DFT results

crystal	symmetry	system	method	remark	result
breakdown of Al(CH$_{2}$CHCH$_{2}$)I already adsorbed on Al/Rh-terminated RhAl(110) into AlI* and CH$_{2}$CHCH$_{2}$*	-	-	r²SCAN+rVV10//rev-vdW-DF2	this method puts whole depositions too far uphill	reaction energy (each species adsorbed separately) -0.26 eV
(0001)-oriented GaN whose top Ga sites are 75% NH$_{2}$-covered and otherwise NH$_{3}$-covered	-	etch step *Ga + *NH2 + HF(g) → *Ga-F + NH3(g) (HF turning NH2 into NH3), lateral cell area of 1.05 nm²	ωB97M-V//r²SCAN+rVV10	not checked against measurements; a barrierless path may exist; a higher saddle may lie on the way; the polar slab has an unscreened field; the saddle covers only a later part of the step; the saddle covers only part of the step	reverse barrier (from the adsorbed products) 0.39 eV
amorphous oxide with a metal composition of In:Ga:Zn = 3:1:1	-	H atom (of a hydroxyl; nearest O at 0.982 and 1.79 Å; its O has Zn at 2.07 Å (which has 5 O), Zn at 2.24 Å (4 O), In at 2.27 Å (6 O)) at interstitial H (charge -1; as a hydroxyl; nearest metals Zn at 2.3 Å, Zn at 2.4 Å, Ga at 2.5 Å, Ga at 2.6 Å and In at 2.6 Å)	HSE06 on r²SCAN geometries	such values missed their lab check, which had only other elements; a learned potential made the glass; it may ionize in a larger cell; metals trap two of the electrons, and in HSE06 such forms are almost never as stable as charge +1	quadrupole coupling C_Q of ²H 0.240 MHz; field-gradient asymmetry η 0.05
face-centered cubic metallic lead	-	r2SCAN-relaxed structure	PBEsol	-	ballistic conductance per area (across the (001) plane) 0.957 ×10¹⁵ S/m²; ballistic conductance per area (across the (110) plane) 0.866 ×10¹⁵ S/m²; ballistic conductance per area (across the (111) plane) 0.914 ×10¹⁵ S/m²
first intermediate in the aqueous cleavage of the Si-N bond of Si(NHSiH3)(NH2)2-NHSiH3 (a cluster model of silicon nitride) by HF with H3O⁺	-	3 further explicit waters, etchant at 1 mol/L, its parts already together, associative path; at this point: adduct	B3LYP-D4/C-PCM	-	Si-N distance (bond to the leaving group) 1.718 Å; Si-F distance (new bond) 1.717 Å; angle between the new bond and the bond to the leaving group 91 degrees
Ge dopant on the Zr site at the 180° (010) domain wall in orthorhombic Pca2_1 ZrO$_{2}$	-	tetragonal mode in antiphase across the wall, in-register polar layers (Pbca-like), 0 charge state, defect position (0, 0, 0) in nonpolar parent cell units, one defect every 54 Å² of wall, wall motion via oxygen crossing the cation layer	PBEsol on r²SCAN+rVV10 geometries	not checked against measurements	barrier for the wall to step through the defect (easier direction) 0.460 eV; barrier for the wall to step through the defect (harder direction) 0.793 eV; highest overall climb for the wall to pass the defect (easier direction) 1.020 eV; highest overall climb for the wall to pass the defect (harder direction) 1.020 eV; barrier for the same area of wall without the defect 0.650 eV
amorphous ternary oxide containing indium and zinc in a mole ratio of 5 to 1	-	O atom (neighbours In at 2.03 Å (which has 5 O), In at 2.08 Å (6 O), In at 2.13 Å (6 O); H at 2.20 Å; 2.2 Å from the defect) at interstitial H (charge 0; as H on metal; nearest metals In at 2.0 Å, In at 2.1 Å, Zn at 3.1 Å, In at 3.2 Å and In at 3.5 Å)	HSE06 on r²SCAN geometries	a learned potential made the glass; the structure isn't a minimum in HSE06; this form is never the stable one in HSE06	isotropic ¹⁷O hyperfine coupling -44.0 MHz; principal ¹⁷O hyperfine value (smallest in size) -10.0 MHz; principal ¹⁷O hyperfine value (middle in size) -11.0 MHz; principal ¹⁷O hyperfine value (largest in size) -112 MHz
amorphous phase of Si$_{2}$N$_{2}$O	-	reaction Si-O + HBr → Si-Br + H-O of one molecule with one Si-O bond, one bond selected for low TS and product energies, r = 1.63 Å, CN(attacked Si) = 3 O + 1 N, CN(leaving O) = 2 Si, angle at the leaving atom 120°	r²SCAN+rVV10	a learned potential made the glass	zero-point correction to the energy of the molecule beside the bond before it reacts (relative to the free gas and the empty glass) 0.06 eV
dissociative electron attachment to gas-phase C$_{2}$F$_{5}$I yielding F⁻ and CF$_{3}$CFI	-	parent molecule: pentafluoroiodoethane	r²SCAN-D4//ωB97X-D3(BJ)	not checked against measurements	thermochemical threshold energy at 0 K 1.45 eV
free pair of neutral germanium and strontium atoms	-	lowest-energy state found, with respect to the isolated atoms	scalar-relativistic r²SCAN	not checked against measurements	interaction energy (2.2 Å apart) 0.495 eV; interaction energy (2.4 Å apart) -0.691 eV; interaction energy (2.6 Å apart) -1.480 eV
a-Al$_{2}$O$_{3}$ slab with 7.2 surface OH per nm²	-	reaction O-H* + SiMe3(OMe) → O-SiMe3* + MeOH (SiMe3(OMe) = methoxytrimethylsilane), lateral cell area 1.11 nm², under 10 Pa of gas	transition-state theory on rev-vdW-DF2//r²SCAN+rVV10	this method missed its lab check on sticking probabilities; crowded by its periodic images; one patch of a glass that a learned potential made; the slab has a lower form	Arrhenius activation energy of the reaction from the adsorbed state (250 °C) 1.34 eV; log10 of the rate constant of the reaction from the adsorbed state in s⁻¹ (250 °C) -0.2; log10 of the reverse rate constant in s⁻¹ (250 °C) 6.6; log10 of the reaction probability per collision (250 °C) -10.4
cubic scandium trialuminide (Al$_{3}$Sc)	Pm$\bar{3}$m	V_Al–B complex, B coordinated by 4 Al and 4 Sc, vacancy formation energy included, B referenced to α-rhombohedral boron and removed Al to elemental Al	RPBE on rescaled r²SCAN geometries	not checked against measurements	solution energy (without zero-point energy) 2.22 eV
CHCOH/Ni(111) adsorption system	-	-	optB88-vdW//rev-vdW-DF2	the same calculation in rev-vdW-DF2 missed its lab check on binding energies	harmonic free energy of adsorption at 10 Pa (200 °C) -1.78 eV; harmonic free energy of adsorption at 10 Pa (300 °C) -1.50 eV; harmonic free energy of adsorption at 10 Pa (400 °C) -1.23 eV
interstitial O in amorphous InGaZnO4	-	at a site where it rests at charge 0 as a peroxide ion, with O bonded to Ga at 1.95 Å, In at 2.29 Å, and O bonded to Ga at 1.90 Å, Zn at 1.97 Å	DD-PBE0	a learned potential made the glass; not checked against measurements, and a related check on crystals missed; a single hole may be bound too weakly; one site in one model	effective correlation energy U -1.27 eV
H-passivated Si(100)-(2×1), each dimer atom bonded to one H	-	reaction Si-H* + Ir(acac)3 → Si-Ir(acac)2* + Hacac (ligand exchange on a hydrogen-ended surface), 1.18 nm² slab cell	r²SCAN+rVV10	not checked against measurements; a structure isn't fully relaxed; crowded by its periodic images	transition-state energy (relative to the separated reactants) 1.23 eV
α-quartz silicon dioxide	-	Fe at the Si position (FeSi), total magnetization (μB): 5 for q = -1, 4 for q = -2	HSE06	such energies were too low in their lab check	vertical photoionization energy (electron release from charge -2) 2.00 eV; vertical emission energy if radiative (hole capture at charge -2) 5.82 eV
clean germanium (100) surface with p(2×2) ordering of buckled dimers	-	reaction SiH2Cl2 → SiH2Cl* + Cl*, lateral cell area: 1.28 nm²	optB88-vdW//r²SCAN+rVV10	not checked against measurements	reaction energy (from the separated reactants to the adsorbed products) -1.23 eV
Ta$_{4}$AlC$_{3}$ MAX phase	-	r2SCAN-relaxed structure	PBEsol	-	ballistic conductance per area (across the (0001) plane) 0.349 ×10¹⁵ S/m²; ballistic conductance per area (across the (10-10) plane) 0.440 ×10¹⁵ S/m²; ballistic conductance per area (across the (11-20) plane) 0.448 ×10¹⁵ S/m²; ballistic conductance per area (across the (10-11) plane) 0.440 ×10¹⁵ S/m²
reaction SiH2SiH2* → 2 SiH2* on Si-terminated C54-TiSi2(111)	-	-	rev-vdW-DF2	this method missed its lab check; the saddle has no imaginary mode on a rigid slab	activation barrier from the adsorbed reactant 0.37 eV
gaseous PhNMe2	-	name: N,N-dimethylaniline	binary-encounter-Bethe (BEB) theory on Hartree-Fock orbitals with an ωB97M-V threshold	not checked against measurements	electron energy at the peak of the ionization cross section 74 eV
ScNi2Si2	I4/mmm	-	r²SCAN	not checked against measurements	share of the projected density of states at the Fermi level (Ni p orbitals) 2 %; share of the projected density of states at the Fermi level (Ni d orbitals) 46 %
hydroxylated ($\bar{1}$11) surface of monoclinic HfO$_{2}$ with 2.3 terminal and 2.3 bridging OH groups per nm²	-	surface Hf atom (bonded to 6 O, and to O of the adsorbate; 1.6 Å below the adsorbate-free surface's top heavy atom; one of 3 alike) beside intact adsorbed Mo(CO)6, surface coverage 0.76 nm⁻²	PBEsol ΔSCF on r²SCAN+rVV10 geometries	its lab check passed, but had no case like this; a bond of the surface opens; less sure for a transition metal in a compound	core-level Hf 4f7/2 binding-energy shift (relative to the substrate's own line) 0.07 eV
Co(NO)/Co(0001) adsorption system	-	-	rev-vdW-DF2	a ligand is bound by another atom than usual	net Bader charge on the adsorbate -0.56 e; work function change on adsorption (one adsorbate per 0.85 nm²) -0.18 eV; highest harmonic wavenumber of the adsorbate 1065 cm-1
aqueous-phase scission of the germanium–silicon bond in Ge(SiH$_{3}$)$_{2}$(OH)-SiH$_{3}$ (a molecular model for SiGe) by HF	-	3 additional explicit water molecules, 1 M etchant, direct pathway without adduct formation	PBE0-D3(BJ)/SMD//B3LYP-D4	this method missed its lab check; the change with temperature is unreliable; ωB97M-V's barriers for Ge and SiGe are far above those from measured etch rates	log10 of the Eyring rate per bond in s⁻¹ (80 °C, 1 mol/L of etchant) -11.7